Simulation summary

Li-doped CdTe (F-43m, 4.5×10²⁰ cm⁻³, 3.12% of Cd sites substituted), charge-neutral periodic doping, cell fixed to the undoped r2SCAN+rVV10 lattice, dopant site symmetry -43m by r²SCAN (remark: not checked against measurements) → mean NN distance d_NN of Li 2.731 Å, shift of Li away from its nominal lattice site 0.00 Å, mean radius R_1 of the replaced atom's first coordination shell in the dopant-free host 2.822 Å